First-principles data

HfZrSeS3O2, sheet, -1% biaxial strain in its plane; GGA-PBEsol; hole eff. mass (directional harmonic avg.): 0.326 m₀; energy relative to the unstrained structure: 1.834 meV atom⁻¹; average in-plane stress (tensile positive): -1.399 N/m
Pd2CoRuSi8 [P4mm], biaxially strained by -3% in the (001) plane; GGA-PBEsol; strain component in the direction normal to (001): 4.558 %